Q: What does r2SCAN+rVV10 give for YSbTe (Pnma, #62)?
A: The energy separation ΔE to the next valence band is 0.00 eV.